Simulation summary

* zero-bias junction of FE Hf₀.₅Zr₀.₅O₂(001) (Pca2_1) with Ti-terminated TiN(111) on both sides, 8 cation planes thick, ordered alloy, rock-salt TiN strained to fit the film, abrupt single-domain model, polarization counted from cubic fluorite, with 1/2 O added and 1/2 H added for each outermost cation at its top interface, at the top electrode: RPBE on r²SCAN+rVV10 geometries (remark: the same calculation in r2SCAN+rVV10 missed its lab check; includes any change in the interface's bonding) electron barrier change ΔΦ_n upon polarization switching (away from the electrode minus toward it) -0.24 eV
* W-for-Al substitution at the Σ7 (321)[-111] STGB of CsCl-type NiAl, one solute atom per 0.92 nm²: r2SCAN meta-GGA (remark: not checked against measurements) Rice-Wang ΔW_sep per solute, most favorable free-surface site on either side of the fracture (< 0 embrittling) 0.09 eV, solute-induced change in work of separation, with the solute at its most stable site on either fracture surface 0.02 J/m^2, surface segregation energy from a substitutional site in bulk NiAl, solute at its most stable site on either fracture surface (negative if bound) -0.35 eV
* Re (space group P6₃/mmc), substitutional Fe dopant: optB86b-vdW on r²SCAN geometries (remark: not checked against measurements) Fe defect formation energy (reference: elemental bulk Fe) 0.22 eV
* the gas-phase ligand exchange PtF6 + BCl3 → PtClF5 + BCl2F: ωB97M-V//ωB97X-D3(BJ) (remark: not checked against measurements; strong spin-orbit coupling is left out) ΔH of reaction at 298 K -140.5 kJ mol⁻¹, reaction Gibbs energy Δ_rG at 100 °C and 1 bar -150.2 kJ mol⁻¹, reaction Gibbs energy Δ_rG at 200 °C and 1 bar -152.8 kJ mol⁻¹, reaction Gibbs energy Δ_rG at 300 °C and 1 bar -155.3 kJ mol⁻¹, reaction Gibbs energy Δ_rG at 400 °C and 1 bar -157.9 kJ mol⁻¹
* (CH3)3CNH2 adsorbed on Ir(111) precovered with 2.5 Me-amd per nm², 1.61 nm² cell, Me-amd: N,N'-dimethylacetamidinate: RPBE//rev-vdW-DF2 (remark: the same calculation in rev-vdW-DF2 missed its lab check on clean surfaces; the clean surface's cell may differ in width) E_ads − E_ads(clean surface), positive if weaker 1.31 eV
* shorted parallel-plate capacitor made of (0001)-oriented WZ Al₀.₆₇Sc₀.₃₃N and (111)-oriented, titanium-terminated TiN electrodes, 8 cation planes thick, ordered alloy with zigzag chains of the rarer cation, rock-salt TiN strained to fit the film, single domain, with 1/3 F added for each outermost cation at its top interface, polarized away from the top interface, planes counted from the interface that the polarization points away from: r²SCAN+rVV10 (remark: not checked against measurements; the electrode is strained by up to 5.6%; an interface reacted) DOS at the Fermi level in cation layer 7 0.0088 per eV per cation, DOS at the Fermi level in cation layer 8 0.029 per eV per cation
* isolated Hf(ads) at step B (triangular microfacet) of Ag(111): DFT (PBEsol) (remark: the same calculation in r2SCAN+rVV10 missed its lab check on metal adatoms; the adatom is metastable, as it's lower once it enters or rearranges the surface) adsorption energy at the step foot, relative to the free atom (negative = bound) -5.035 eV
* amorphous Ga-Zn oxide (Ga:Zn = 1:1), O atom (bonded to 2 Ga and 1 Zn at 1.82 to 2.01 Å), defect-free, quenched sample 3: LAK on r²SCAN geometries (remark: such values missed their lab check; a learned potential made the glass) ¹⁷O quadrupolar coupling constant C_Q 5.41 MHz
* uncoated rutile-phase TiO₂(110), ordered monolayer of the alcohol C8H18O (R-OH → RO* + H*, R = octyl, H* on a surface anion): BEEF-vdW on rev-vdW-DF2 geometries (remark: not checked against measurements; sensitive to the slab's thickness; a small difference, which magnifies errors; at one density or more, protons moved, so the layer isn't quite the equation's product) reaction energy per additional molecule as coverage goes from 2.61 to 3.49 nm⁻² (negative if favourable) -1.5 eV, reaction energy per additional molecule as coverage goes from 3.49 to 5.23 nm⁻² (negative if favourable) -0.4 eV
* 3C-SiC (space group F-43m), Mn on Si's site, net spin 3 μB at charge 0 and 4 μB at charge -1: HSE06 hybrid DFT (remark: the carrier changes its orbital on the way; from an extrapolated curve; such barriers missed their lab check, and real ones can be far lower) classical activation energy for hole capture at charge -1, from the CC diagram 1.27 eV
* hydroxyl-terminated α-Al₂O₃(0001) at a bridging OH coverage of 15.3 nm⁻², C atom (in a molecule with no bond to the surface; bonded to 3 H and C; one of 2 alike) of intact adsorbed tricarbonyl(2,3-dimethylbutadiene)ruthenium, coverage 0.73 per nm²: HSE06 ΔSCF on r²SCAN+rVV10 geometries (remark: its lab check passed, but had no case like this) C 1s binding energy (referenced to the vacuum level of the adsorbate-free surface, calibrated to one measured line) 289.26 eV
* the aqueous equilibrium [Co(C3H4N2)2(H2O)4]²⁺ ⇌ [Co(C3H4N2)2(OH)(H2O)3]⁺ + H⁺, ligand, in any protonation state: pyrazole: PBE0-D3(BJ)/SMD//B3LYP-D4 with 12 explicit outer waters (remark: the same calculation in ωB97M-V/SMD missed its lab check; the method's mean absolute error on like measurements is 2.2 log units) pKa (25 °C) 8.9
* a-GeO₂, reaction Ge-O + NH3 → Ge-NH2 + H-O of one molecule with one Ge-O bond, at one 1.77 Å bond picked as typical, with the attacked Ge bonded to 4 O, and the leaving O to 2 Ge at an angle of 113° to the bond: PBE0-D3(BJ) on r²SCAN+rVV10 geometries (remark: the same calculation in r2SCAN+rVV10 missed its lab check on reaction energies; a learned potential made the glass; other bonds change too; the attacked bond doesn't fully break) E(product) − E(empty glass) − E(free molecule) 0.53 eV
* Al8SbAs7 (space group F-43m), interstitial W, an ordered alloy, in the growth that favours it most, with chemical potentials relative to the elements of 0 eV for W: r²SCAN with HSE06 band edges (remark: a lower state may be missing; not checked against measurements) defect formation energy of the +2 charge state for E_F at the valence band edge 2.77 eV, defect formation energy of the +1 charge state for E_F at the valence band edge 3.14 eV, defect formation energy of the 0 charge state for E_F at the valence band edge 4.20 eV, ΔH_f (E_F = E_VBM + E_g/2) 3.97 eV
* oxygen in-diffusion at Pd(111), the most weakly bound atom of an adsorbed layer of 10.1 O atoms/nm² (6 per cell), with the others left on the surface, from its most stable site up to 2.15 Å deep to that 2.15 to 4.3 Å deep: RPBE on rescaled rev-vdW-DF2 geometries (remark: not checked against measurements; a host atom moved far off its site; metastable, as a structure with a displaced host atom lies lower; the saddle leads to a state with another adatom moved; not the effective barrier, as the route passes a lower minimum that would trap the atom) E_TS − E_IS without zero-point energy 1.14 eV
* PtF* + H* → Pt* + HF* on Pt(111): r²SCAN+rVV10//rev-vdW-DF2 (remark: this method puts whole depositions too far uphill) reaction energy with each species adsorbed separately 0.52 eV
* amorphous GaZnO_x (Ga/Zn = 2/1), O atom (bonded to 2 Ga and 2 Zn; 3.35 Å from the defect) at interstitial H (charge +1; as a hydroxyl; nearest metals Ga at 2.3 Å, Ga at 2.5 Å, Ga at 2.5 Å, Ga at 2.7 Å and Zn at 2.8 Å): LAK on r²SCAN geometries (remark: such values missed their lab check; a learned potential made the glass; includes a lasting rearrangement of the glass) ¹⁷O quadrupolar coupling constant C_Q -2.94 MHz
* the aqueous cleavage of the Ga-N bond of GaCl2(H2O)-NHGa(OH)2(H2O) (a cluster model of GaN) by HF2⁻, 3 further explicit waters, etchant at 1 mol/L, a path on which the metal first binds the new group: ωB97M-V/C-PCM//B3LYP-D4 (remark: this method missed its lab check; includes the metal's uptake of water; the metal may hold too few waters; forms with a further bridge, which can be much lower, were left out) Gibbs energy change ΔG for forming the prereaction complex from the separated reactants at 25 °C -0.6 kJ mol⁻¹, Gibbs energy of activation Δ‡G for TS1 measured from the isolated reactants (formation of the Ga-F bond, 25 °C) 14.7 kJ mol⁻¹, Gibbs free energy of the first intermediate (bond intact, new non-water ligand on the metal) relative to the separated reactants at 25 °C -18.6 kJ mol⁻¹, free energy of the second transition state (Ga-F bond formation with 2 hydrogen transfers) with respect to the isolated reactants at 25 °C -8.3 kJ mol⁻¹, free energy of intermediate 2, with the bond unbroken and a new non-aqua ligand on the metal centre, relative to the isolated reactants at 25 °C -31.6 kJ mol⁻¹, free energy at 25 °C of the third activated complex (cleavage of the Ga-N bond) with the separated reactants taken as zero 11.3 kJ mol⁻¹
* beta-Si₃N₄, substitutional Tc on the Si site, charge +2, spin 1/2, about Cs symmetry, nucleus: Tc with 4 N at 1.82 to 1.85 Å, part of the defect and with the most spin: HSE06 hybrid DFT (remark: transition-metal guests' couplings missed their lab check; the orbital term is left out, and may be large) isotropic hyperfine coupling constant a_iso of ⁹⁹Tc -256 MHz, ⁹⁹Tc dipolar hyperfine constant b (A∥ = a + 2b) 107 MHz
* monoclinic (P21/c) Hf0.5Zr0.5O2 with Y on 9.38% of the cation sites and V on 9.38% of the cation sites, stress-free, one quasi-random Hf13Zr13Y3V3O64 cell: HSE06 hybrid DFT (remark: not checked against measurements) theoretical energy gap (counting any defect levels) 3.6 eV
* amorphous In-Ga-Zn oxide (In:Ga:Zn = 2:1:2), O atom (bonded to 2 In and 1 Zn; to 2 In, 1 Ga and 1 Zn without the defect; 3.52 Å from the defect) at interstitial H (charge +1; as a hydroxyl; nearest metals In at 2.6 Å, In at 2.7 Å, Ga at 2.7 Å, In at 2.8 Å and In at 3.0 Å): HSE06 on r²SCAN geometries (remark: such values missed their lab check; a learned potential made the glass) ¹⁷O quadrupolar coupling constant C_Q 3.88 MHz
* HfSiO₄ (space group I4₁/amd), substitutional Y on the Hf site complexed with a Si-on-Hf antisite, charge 0, spin 1/2, about Cs symmetry, nucleus: Si with 4 O at 1.59 to 1.70 Å, 1.7 Å from the atom with the most spin: PBEsol on HSE06 geometries (remark: a lower, rearranged state exists) spin density integrated over the atom's Voronoi cell -0.006 electrons
* the aqueous reaction H2O + H16GeOSi9 (SMILES O[Si]12[SiH2][SiH]3[SiH2][SiH]([SiH2][SiH]([SiH2]3)[GeH2]1)[SiH2]2) → H18GeO2Si9 (SMILES O[Si]1(O)[SiH2][SiH]2[SiH2][SiH]([GeH3])[SiH2][SiH]([SiH2]2)[SiH2]1), undissociated molecules at 1 mol/L in pure water, no explicit solvent: ωB97M-V/C-PCM//B3LYP-D4 (remark: checked against only a few measurements) ΔG_rxn at 25 °C -42.6 kJ mol⁻¹
* free-standing (010) nanosheet of β-Ga₂O₃ (C2/m) containing 7 layers of cations, indexed on a 12.2 × 3.0 × 5.8 Å cell, bare: one-shot HSE06 on r²SCAN+rVV10 orbitals and geometries (remark: not checked against measurements) surface energy σ (mean of both faces) 1.4 J/m^2, E − E_bulk (β, C2/m) 418.9 meV per cation